With r2SCAN with HSE06 band edges, we obtain for Ta on W's site in WO3 (P-421m) (remark: The perfect crystal gains by a distortion that a defect or a carrier set off in another calculation, so it is probably unstable at 0 K, and these numbers are for the undistorted form) a no. of unpaired e⁻ (charge +2) of 1, a no. of unpaired e⁻ (charge +1) of 0.00 and a no. of unpaired e⁻ (charge -1) of 0.00. Calculations on Mg on the Zn site in Mg2SSe2Zn (Cmc21, No. 36) with r2SCAN with HSE06 band edges yield a no. of unpaired e⁻ (charge +1) of 1 and a no. of unpaired e⁻ (charge 0) of 0.00. With r2SCAN with HSE06 band edges, we obtain for a Be-on-B substitution in B2BiFO4 (P32, No. 145) (3a position with (x, y, z) = (0.02, 0.4, 0.45)) (remark: further charges may be stable) a no. of unpaired e⁻ (charge 0) of 1 and a no. of unpaired e⁻ (charge -1) of 0.00. Calculations on Al on Zr's site in HfZrO4 (Cmmm) with r2SCAN with HSE06 band edges yield a no. of unpaired e⁻ (charge +1) of 0.00, a no. of unpaired e⁻ (charge 0) of 1 and a no. of unpaired e⁻ (charge -1) of 0.00. Calculations on a Mo-on-As substitution in AsCsO4Pb (P21/m, No. 11) with r2SCAN with HSE06 band edges (remark: further charges may be stable) yield a no. of unpaired e⁻ (charge +1) of 0.00, a no. of unpaired e⁻ (charge 0) of 1, a no. of unpaired e⁻ (charge -1) of 0.00 and a no. of unpaired e⁻ (charge -2) of 1. Calculations on Sb vacancy in ZnSiSb2 (I-42d) with r2SCAN+rVV10 with HSE06 band edges yield a no. of unpaired e⁻ (charge -1) of 0.00, a no. of unpaired e⁻ (charge -2) of 1 and a no. of unpaired e⁻ (charge -3) of 0.00. Calculations on a Ga vacancy defect in Ga3LaO7Sr (Cmm2, No. 35) (atomic position 4e: 0, 0.36, 0.54) with r2SCAN with HSE06 band edges yield a no. of unpaired e⁻ (charge -3) of 0.00. Calculations on the C self-interstitial in 24R-CSi with r2SCAN with HSE06 band edges yield a no. of unpaired e⁻ (charge +2) of 0.00 and a no. of unpaired e⁻ (charge +1) of 1. With r2SCAN with HSE06 band edges, we obtain for a N-on-S substitution in BaCu2S4Sn (P3121, No. 152) (6c site (0.11, 0.77, 0.5)) a no. of unpaired e⁻ (charge 0) of 1 and a no. of unpaired e⁻ (charge -1) of 0.00. With r2SCAN with HSE06 band edges, we obtain for Mn on Ge's site in BeGeN2 (I-42d) a no. of unpaired e⁻ (charge +1) of 2, a no. of unpaired e⁻ (charge 0) of 3, a no. of unpaired e⁻ (charge -1) of 4 and a no. of unpaired e⁻ (charge -2) of 5. Calculations on a Li-on-Ca substitution in titanite-type CaGe2O5 (C2/c, No. 15) with r2SCAN with HSE06 band edges (remark: further charges may be stable) yield a no. of unpaired e⁻ (charge 0) of 1 and a no. of unpaired e⁻ (charge -1) of 0.00. With r2SCAN with HSE06 band edges, we obtain for an Y-on-Ca substitution in CaF4Sr (R-3m, No. 166) (remark: further charges may be stable) a no. of unpaired e⁻ (charge +1) of 0.00 and a no. of unpaired e⁻ (charge 0) of 1.